DFT results

We ran transition-state theory on HSE06-D3(BJ)//r²SCAN+rVV10 on the reaction O-H* + SiH3(NSi2H6) → O-SiH2(NSi2H6)* + H2 (first ligand exchange) on amorphous SiO2 with 4.1 OH per nm² (1.45 nm² cell) (remark: r2SCAN+rVV10 missed its lab check on barriers; one patch of a glass that a learned potential made) and found that its base-10 logarithm of the per-site rate (s⁻¹, per free site) of barrier crossing from the gas at 1 Torr and 100 °C is -9.0, its base-10 logarithm of the per-site rate (s⁻¹, per free site) of barrier crossing from the gas at 1 Torr and 200 °C is -7.2, its base-10 logarithm of the per-site rate (s⁻¹, per free site) of barrier crossing from the gas at 1 Torr and 300 °C is -6.1, its base-10 logarithm of the per-site rate (s⁻¹, per free site) of barrier crossing from the gas at 1 Torr and 400 °C is -5.3, its log10 of the rate constant in s⁻¹ from the adsorbed state at 100 °C is -8.1 and its log10 of the rate constant in s⁻¹ from the adsorbed state at 200 °C is -4.0.
When the reaction PCl3(g) → PCl2* + Cl* (dissociative adsorption) at the two atoms of one dimer (bare Si and bare Si) on otherwise chlorine-terminated Si(001)-2×1 surface (2.36 nm² supercell) is calculated with transition-state theory on RPBE//r²SCAN+rVV10 (remark: r2SCAN+rVV10 missed its lab check on barriers), the log10 reaction rate (s⁻¹ per free site, from the gas, 1 Torr, 600 °C) is 0.2, the log10 reaction rate (s⁻¹ per free site, from the gas, 1 Torr, 800 °C) is 0.4 and the log10 reaction rate (s⁻¹ per free site, from the gas, 1 Torr, 1000 °C) is 0.6.
We ran transition-state theory on rev-vdW-DF2//r²SCAN+rVV10 on the etch step (*N)2(*NH)Si(NH2) + HF(g) → (*N)2(*NH)SiF + NH3(g) (HF replacing NH2, with a neighbouring group of the surface as the proton's relay) on amorphous Si3N4 surface terminated with 4.3 NH2 and 4.3 NH per nm² (initial d(Si-N) = 1.71, 1.71, 1.81, 1.85 Å at the reacting Si, 1.71 Å bond broken, cell area 1.16 nm²) (remark: r2SCAN+rVV10 missed its lab check on barriers; its edge-sharing tetrahedra may be unusually reactive; one patch of a glass that a learned potential made; one site of one small amorphous model; other bonds change too; the surface is metastable, as it has a lower form) and found that its log10 reaction rate (s⁻¹ per free site, from gas, 1 Torr, 25 °C) is -4.5, its log10 reaction rate (s⁻¹ per free site, from gas, 1 Torr, 250 °C) is -1.9 and its log10 reaction rate (s⁻¹ per free site, from gas, 1 Torr, 600 °C) is -0.6.
When the etch step F2(g) → F (on a further Ge) + F (on its neighbour Ge and a further Ge), with the surface's Ge-Ge parted (the first reaction of F2 near the Si-Ge back bond of (*Ge)2SiF2; once the site has reacted with 1 F2) on (100)-(2×1) Si0.5Ge0.5 with one F on each dimer atom (at a site where one Ge atom starts bonded to Si at 2.37, Ge at 2.43, Ge at 2.44, Ge at 2.44 Å, 1.22 nm² cell) is calculated with transition-state theory on RPBE//r²SCAN+rVV10 (remark: r2SCAN+rVV10 missed its lab check on barriers; another bond may react more easily; one random arrangement of the alloy), the log10 of the rate per empty site in s⁻¹ for gas-phase reactant at 1 Torr crossing the barrier at 25 °C is -2.1, the log10 of the rate per empty site in s⁻¹ for gas-phase reactant at 1 Torr crossing the barrier at 250 °C is 0.3 and the log10 of the rate per empty site in s⁻¹ for gas-phase reactant at 1 Torr crossing the barrier at 600 °C is 1.7.